Calculated properties

1. uncovered (111) face of CoSi₂ with a terminal silicon–cobalt–silicon trilayer, surface Si atom (bonded to 3 Co and 2 Si, and to O of the adsorbate; 1.4 Å below the adsorbate-free surface's top heavy atom) beside reacted N2O (split into N2 (on Co) and O (on Si)), surface coverage 0.91 nm⁻²: PBEsol ΔSCF on r²SCAN+rVV10 geometries (remark: its lab check passed, but had no case like this; other products may be lower) core-level Si 2p3/2 binding energy (from the Fermi level, calibrated to one measured line) 100.04 eV, core-level Si 2p3/2 binding-energy shift (relative to the substrate's own line) 0.46 eV
2. clean NiSi(010) surface (indexed in Pnma with b as the shortest axis), surface Si atom (bonded to 4 Ni and Si, and to Cl of the adsorbate; 0.1 Å above the adsorbate-free surface's top heavy atom) beside reacted SiMe3Cl (split into C3H9Si (on Si) and Cl (on Si)), surface coverage 0.89 nm⁻²: RPBE ΔSCF on r²SCAN+rVV10 geometries (remark: its lab check passed, but had no case like this; the thin slab distorts; the surface is metastable, as it has a lower form; other products may be lower) core-level Si 2p3/2 binding energy (from the Fermi level, calibrated to one measured line) 99.91 eV, core-level Si 2p3/2 binding-energy shift (relative to the substrate's own line) 0.23 eV
3. (0001) face of beta-Si₃N₄ bearing 6.0 NH₂ and 6.0 NH species per square nanometre, Si atom (in C8H11O2Si; bonded to 2 O and C, and to N of the surface) of the adsorbed product of the step N-H* + SiPh(OMe)3 → N-SiPh(OMe)2* + MeOH, surface coverage 0.67 nm⁻²: HSE06 ΔSCF on r²SCAN+rVV10 geometries (remark: its lab check passed, but had no case like this; the product may have lower forms) core-level Si 2p3/2 binding energy (from the vacuum level of the adsorbate-free surface, calibrated to one measured line) 105.72 eV, core-level Si 2p3/2 binding-energy shift (relative to the substrate's own line) 1.04 eV
4. H-terminated Si(100)-(2×1) (one H per dimer atom), Si atom (in Cl5Si2; bonded to 2 Cl and Si, and to Si of the surface) of the adsorbed product of the step Si-H* + Si2Cl6 → Si-Si(SiCl3)Cl2* + HCl (SiCl3 = trichlorosilyl), surface coverage 0.85 nm⁻²: PBEsol ΔSCF on r²SCAN+rVV10 geometries (remark: its lab check passed, but had no case like this; the product may have lower forms) core-level Si 2p3/2 binding energy (from the vacuum level of the adsorbate-free surface, calibrated to one measured line) 106.21 eV, core-level Si 2p3/2 binding-energy shift (relative to the substrate's own line) 2.22 eV
5. hydroxylated α-cristobalite SiO₂(101) (single silanols, 4.9 OH/nm²), surface Si atom (bonded to 3 O, and to F of the adsorbate; 1.8 Å below the adsorbate-free surface's top heavy atom) beside reacted PF5 (split into F4HOP (with OH from the slab, with no bond to the surface) and F (on Si)), surface coverage 0.61 nm⁻²: HSE06 ΔSCF on r²SCAN+rVV10 geometries (remark: its lab check passed, but had no case like this; other products may be lower) core-level Si 2p3/2 binding energy (from the vacuum level of the adsorbate-free surface, calibrated to one measured line) 109.13 eV, core-level Si 2p3/2 binding-energy shift (relative to the substrate's own line) 0.43 eV
6. bare Ru(0001), Si atom (bonded to 2 N and 2 C) of intact adsorbed SiMe2(NMe2)2, coverage 0.99 per nm²: PBEsol ΔSCF on r²SCAN+rVV10 geometries (remark: its lab check passed, but had no case like this; the hole is probably overscreened in this small cell) core-level Si 2p3/2 binding energy (from the Fermi level, calibrated to one measured line) 101.78 eV
7. bare α-Al2O3(0001), Si atom (in I3Si; bonded to 3 I, and to O of the surface) of reacted SiI4 (split into I3Si (on Al and O) and I (on Al)), coverage 0.73 per nm²: r²SCAN ΔSCF on r²SCAN+rVV10 geometries (remark: its lab check passed, but had no case like this; other products may be lower) core-level Si 2p3/2 binding energy (from the vacuum level of the adsorbate-free surface, calibrated to one measured line) 107.84 eV
8. Mo(110) (clean surface), Si atom (bonded to 4 Cl) of intact adsorbed SiCl4, surface coverage 0.89 nm⁻²: RPBE ΔSCF on r²SCAN+rVV10 geometries (remark: its lab check passed, but had no case like this; at best metastable, as a reacted form is lower) core-level Si 2p3/2 binding energy (from the Fermi level, calibrated to one measured line) 102.98 eV
9. bare C54-phase TiSi₂(001), surface Si atom (bonded to 3 Si and 4 Ti, and to C of the adsorbate; 0.1 Å above the adsorbate-free surface's top heavy atom) beside intact adsorbed acetone, surface coverage 0.64 nm⁻²: r²SCAN ΔSCF on r²SCAN+rVV10 geometries (remark: its lab check passed, but had no case like this; the thin slab distorts; the surface is metastable, as it has a lower form) core-level Si 2p3/2 binding energy (from the Fermi level, calibrated to one measured line) 99.25 eV, core-level Si 2p3/2 binding-energy shift (relative to the substrate's own line) 0.27 eV, initial-state part of the Si 2p3/2 shift (relative to the substrate's own line) 0.23 eV, final-state (screening) part of the Si 2p3/2 shift (relative to the substrate's own line) 0.04 eV